{"compound": "PtS₃SeSn", "space_group": "No. 6", "system": "2D slab, 2 layers thick", "method": "HSE06@PBE", "computed electronic band gap [eV]": 1.7}